Q: What does r²SCAN+rVV10 give for the reaction O-SiH2(NEt2)* + NH3 → O-SiH2(NH2)* + HNEt2 (co-reactant's ligand exchange; following O-H* + SiH2(NEt2)2 → O-SiH2(NEt2)* + HNEt2; the grafted Si is bonded to one O of the surface) on α-cristobalite SiO2(101) with single silanols (one OH per surface Si) at 4.9 per nm² (surface cell area 1.63 nm²) (remark: not checked against measurements)?
A: The binding energy before reaction (negative if bound) is -0.57 eV, the energy of the separated products relative to the separated reactants is 0.10 eV, the energy change from the separated reactants to the separated products, at the energetically preferred site found is 0.00 eV, the reaction energy from separated reactants to adsorbed products, before desorption is -0.40 eV and the E_des (product) is 0.50 eV.

Task: estimate the HSE06-D3(BJ)//r²SCAN+rVV10 with a CCSD(T) cluster correction result for the reaction GeCl2(g) → GeCl2* (addition to dangling bonds; the Ge atom bridges the two sites) at two bonded surface atoms (bare Si and bare Si) on H/Si(110) surface, H-covered everywhere but the reaction site (surface cell area 1.25 nm²) (remark: not checked against measurements; one of the step's bonds has already formed).
Answer: binding energy before reaction (negative if bound) -0.84 eV

Q: What does r²SCAN+rVV10 give for the reaction NH2* + HCOOH → O2CH* + NH3 (surface group's replacement) on β-Si3N4(10-10) substrate with reactive-site densities of 4.5 NH2/nm² and 4.5 NH/nm² (surface cell area 1.32 nm²) (remark: not checked against measurements)?
A: The binding energy before reaction (negative if bound) is -0.93 eV, the energy of the separated products relative to the separated reactants is -0.56 eV, the reaction energy from separated reactants to adsorbed products, before desorption is -0.94 eV and the E_des (product) is 0.38 eV.

Q: What does ωB97M-V//r²SCAN+rVV10 give for the reaction SiH2Cl2(g) → SiHCl2* + H* (dissociative adsorption; SiHCl2 goes to the Ge atom and H to the Si atom) at the two atoms of one dimer (bare Si and bare Ge) on otherwise H-terminated Si(001)-(2×1) (surface cell area 2.36 nm²) (remark: not checked against measurements)?
A: The binding energy before reaction (negative if bound) is -0.44 eV and the product energy referenced to the separated reactants is -2.36 eV.

Q: What does ωB97M-V//r²SCAN+rVV10 with a CCSD(T) cluster correction give for the reaction SiH2(g) + H* → SiH3* (insertion in a surface bond) at a surface C atom at a step's edge on H-terminated 4H-SiC(0001) with bilayer steps (surface cell area 2.62 nm²) (remark: not checked against measurements; a structure isn't fully relaxed)?
A: The binding energy before reaction (negative if bound) is -0.24 eV and the product energy referenced to the separated reactants is -2.27 eV.

Task: estimate the ωB97M-V//r²SCAN+rVV10 result for the etch step *HfBr2 + HBr(g) → *HfBr2-Br + H (on 1 O) (HBr splitting its H-Br bond; once the site has reacted with 2 HBr) on m-HfO2(001), clean surface (surface unit cell of 1.06 nm²) (remark: not checked against measurements; the surface is metastable, as it has a lower form).
Answer: initial-state adsorption energy E_ads (negative values indicate binding) -0.30 eV

Task: estimate the RPBE//r²SCAN+rVV10 result for the reaction GeH4(g) → GeH3* + H* (dissociative adsorption) at two bonded surface atoms (bare Ge and bare Ge) on H/Ge(110) surface, H-covered everywhere but the reaction site (surface cell area 1.36 nm²) (remark: not checked against measurements).
Answer: binding energy before reaction (negative if bound) 0.18 eV and product energy referenced to the separated reactants -0.90 eV